Simulation summary

Chevrel-phase YMo₆Se₈ by GFN1-xTB (tight binding) -> density of states N(E) averaged over approximately EF ± 0.4 eV 0.877 states/eV per atom
CuGa₂AsSe₂ [I-4m2], Cl incorporated on the Se sublattice (Cl_{Se}), 1 in every 10 substituted by r2SCAN -> cell length a 3.999 Å, c 16.90 Å, average nearest-neighbor distance at the 4-coordinate dopant site 2.692 Å, atomic volume change ΔΩ/Ω0 1.719 %
CdZn₂Se₂Te [P3m1] by r2SCAN -> hole effective mass mh* harmonically averaged over directions 0.250 m0
Ti2NbTa2C5 [R-3m], neutral Ti vacancy, 40-atom cell, from the pure elements by HSE06 (remark: doubtful: it includes the strain energy of another functional's geometry) -> defect formation energy 7.96 eV
A15 W, substitutional Ni impurity (Ni_{W}) (12-fold site), 1 in every 32 substituted by HSE06 -> substitutional energy 0.82 eV
LaIn₂BiSe₄ [P2/m] by PET-OMat-S (machine-learned potential) -> Voigt–Reuss–Hill shear modulus 16.17 GPa, VRH-averaged elastic modulus E 41.85 GPa, VRH Poisson's ratio 0.294, longitudinal sound speed in the polycrystalline material 3.041 km s⁻¹, vt (polycrystal) 1.643 km s⁻¹, Debye temperature ΘD from the average sound velocity 173.9 K
YAuSi [P-62m], (10-10) surface plane, 6.0-Å-thick slab by r2SCAN+rVV10+SOC -> calculated band gap Eg 0.00 eV
Au₂Cu [P-62m], neutral interstitial N atom (Nᵢ), 27-atom supercell by PBEsol -> density of states N(E) averaged over approximately EF ± 0.4 eV 0.316 states/eV per atom
In₂Se₅ [P1] by DSH+SOC -> calculated widest band gap in the vicinity of the Fermi level 2.053 eV, calculated HOMO-LUMO gap 2.053 eV
Ca₂H₃Br [P-3m1], (11-20) surface plane, 11.6-Å-thick slab by BLYP (remark: doubtful: it includes the strain energy of another functional's geometry) -> surface formation energy 0.35 J/m^2
ScPd5Ag2, (100) film, about 8 Å thick ({110} on the underlying tetragonal axes), with Au for the outermost Ag by r2SCAN -> work function Φ 4.70 eV
MgCd₅S₂Te₄ [P3m1], P incorporated on the Te sublattice (P_{Te}) (site 3 of 4), 1 in every 12 substituted by LDA (remark: doubtful) -> total magnetization of the cell 0.259 μB, maximum atom-resolved spin moment 0.067 μB
ZrNb2Al4 [I4/mmm] by SevenNet-0 (machine-learned potential) -> atomic volume 18.0 Å3/atom
PrAu2In [Fm-3m] by LDA -> density of states N(E) averaged over approximately EF ± 0.2 eV 3.292 states/eV per atom, ⟨vF⟩ 1.103 10⁵ m/s, spin polarisation of the electronic states near the Fermi level 83.82 %, maximum atom-resolved spin moment 1.984 μB
V12SnGe3 [Pmmm], Al substituting for Ge (site 2 of 2), 1 in 6 by OFR2 -> density of states N(E) averaged over approximately EF ± 0.4 eV 1.235 states/eV per atom
YAgOSe [R-3m] by HISS -> calculated minimum direct band gap 2.050 eV, hole effective mass mh* harmonically averaged over directions 0.728 m0
Y7RuO12 [P1], middle pair by r2SCAN -> shortest Ru–Ru distance 3.865 Å
WMoSe2Te2 [P-3m1], Nb substituting for W, 1 in 6 by rVV10 -> substitutional energy -1.28 eV
Ta₂RuNi₅ [Cmmm] by r2SCAN -> density of states N(E) averaged over approximately EF ± 0.4 eV 0.484 states/eV per atom, Voigt–Reuss–Hill shear modulus 120.1 GPa, VRH-averaged elastic modulus E 310.5 GPa, VRH Poisson's ratio 0.293, longitudinal sound speed in the polycrystalline material 5.703 km s⁻¹, vt (polycrystal) 3.086 km s⁻¹
CaRuGa2 [R-3m], (11-20) surface, 6.3 Å film by HSE06 -> density of states N(E) averaged over approximately EF ± 0.2 eV 0.617 states/eV per atom
MoO₂Cl₂, nanosheet by HSEsol -> E_vac − E_VBM 9.08 eV
LuCuSi [P63/mmc], Ca substituting for Lu, 1 in 8 by PBEsol -> substitutional energy 0.77 eV
InGa3P3As [R3m] by SevenNet-l3i5 (machine-learned potential) -> ΔHf -0.32 eV atom⁻¹
HfSnS₄ [Pmc2₁] by PET-OMAD-S+D3(BJ) (machine-learned potential) -> frequency of the lowest Γ-point optical mode (negative values denote imaginary frequencies) 29.93 cm-1